Computed values

Q: What does r2SCAN+rVV10 shifted to the HSE06 gap give for C14H34N4O4 (P-1)?
A: The n∞ is 1.59, the ion-clamped dielectric constant is 2.51, the refractive index at 589 nm is 1.60, the long-wavelength birefringence is 0.070, the birefringence value (Δn) at λ = 589 nm is 0.074 and the Abbe number is 64.

Q: What does r2SCAN+U give for CeClF2 (Cmcm)?
A: The net magnetization is 0.16 T.